Benchmark for Ca5(PO4)3F (P63/m)

### Longitudinal speed of sound
| source | value | notes |
|---|---|---|
| measured | 6.8 km/s | fluorapatite |
| DFT-r2SCAN | 6.93 km/s | calculated |

### C33
| source | value | notes |
|---|---|---|
| measured | 185 GPa | fluoroapatite, single crystal |
| measured | 178 GPa | apatite |
| measured | 180.5 GPa | fluorapatite, sonic velocity |
| revTPSS | 178 GPa | calculated |
| DFT-HSE06 | 181 GPa | calculated |
| revPBE | 146 GPa | calculated |
| RPBE | 142 GPa | calculated |
| B3LYP | 175 GPa | calculated |
| PBE0 | 182 GPa | calculated |
| r²SCAN+D4 | 200 GPa | calculated |
| r²SCAN0 | 201 GPa | calculated |
| vdW-DF-cx | 186 GPa | calculated |
| r²SCAN+rVV10 | 203 GPa | calculated |
| r²SCAN+D3 | 202 GPa | calculated |
| DFT-r2SCAN | 193 GPa | calculated |
| DFT-PBE | 165 GPa | calculated |
| MS2 | 186 GPa | calculated |

### Density
| source | value | notes |
|---|---|---|
| measured | 3.201 g/cm³ | fluorapatite, from X-ray cell |
| DFT-r2SCAN | 3.21 g/cm³ | calculated |